{"compound": "trigonal CaMg₂PBi", "space_group": "P3m1", "system": "+3.6% biaxial strain in the (11-20) plane", "method": "WC", "lowest zone-centre optic mode frequency (negative when imaginary) [1/cm]": 94.63}
{"compound": "trigonal TiMoS₃Se", "space_group": "P3m1", "method": "PET-OMat-S (machine-learned potential)", "remark": "doubtful: it includes the strain energy of another functional's geometry", "formation energy [eV/atom]": -0.94}